Computed values

[PET-OMAD-S (machine-learned potential)] mitrofanovite Pt3Te4 (R-3m), neutral Te vacancy (site 1 of 2), 28-atom cell, Te-rich: E_f = 2.60 eV
[GGA-PBE] LiNiO6I (P312): computed bandgap energy = 1.10 eV
[r²SCAN] SnPbSeS, 2D sheet: in-plane ⟨Y2D⟩ = 48.51 N/m
[PW91] T2-Al2MgC2, (10-11) slab, 5.2 Å thin film (remark: doubtful: it includes the strain energy of another functional's geometry): surface energy σ = 1.45 J/m2
[GGA-PBE] rock-salt ZrN (Fm-3m), (001) surface, 13.7 Å film: E_vac − EF = 2.31 eV; vs observed: ZrN (Fm-3m): work function 3.9 eV
[GGA-PBEsol] gamma-Ni, (001) slab, 6.9 Å thin film: computed bandgap energy = 0.00 eV; vs observed: bulk Ni (Fm-3m): band gap 0 eV (a metal, no gap)
[GGA-PBE] monoclinic TaTiSi4 (C2, monoclinic), gallium atom occupying a silicon lattice site (site 4 of 4), 1 of 20 replaced: substitutional energy = -0.10 eV
[GGA-PBEsol] SrCrO4 (P21/c), (001) surface, 3.4 Å film (remark: doubtful): ionisation energy = 7.05 eV